Calculated properties

B3LYP-D4/C-PCM gives the second transition state in the aqueous cleavage of the Si-H bond of Si(SiH3)2(OH)-H (a cluster model of silicon) by NH2O⁻ (3 further explicit waters, etchant at 1 mol/L, associative path; at this point: Si-H breaks and 2 H transfers) a Si–H distance to the leaving group of 2.202 Å and an imaginary frequency magnitude of 1215 cm-1.
ωB97X-D3(BJ) predicts that the oxidative addition MoCl4(g) + SiHCl3(g) → MoH(SiCl3)Cl4(g) has a Si–H distance in the product (broken bond) of 2.22 Å, a Mayer bond order between the formerly bonded Si and H atoms in the product of 0.05, a Mo-Si distance in the product (new bond) of 2.53 Å, a Mo–Si Mayer bond order in the product (new bond) of 0.87, a Mo-H distance in the product (new bond) of 1.62 Å and a Mo–H Mayer bond order in the product (new bond) of 0.83.
B3LYP-D4/C-PCM gives the second intermediate in the aqueous cleavage of the Si-H bond of SiH(NH2)2-H (a cluster model of hydrogen-rich nitride or polysilazane) by water (3 further explicit waters, in pure water, associative path; at this point: adduct) a Si–H distance to the leaving group of 1.488 Å, a Si-O bond length (entering group) of 1.753 Å and an angle between the newly formed bond and the leaving-group bond of 97 °.
ωB97X-D3(BJ) predicts that the transition state of the gas-phase protolysis SiH3N(CH3)2 + CH3C(O)OH → SiH2(N(CH3)2)(OC(CH3)(O)) + H2 (singlet pathway) has a bond-breaking Si···H distance of 1.68 Å, a Mayer bond order (MBO) of the Si–H bond being broken of 0.51, a bond-breaking H···O distance of 1.15 Å, a Mayer bond order (MBO) of the H–O bond being broken of 0.55, a forming Si–O bond length of 1.88 Å and a Si–O Mayer bond order (forming bond) of 0.66.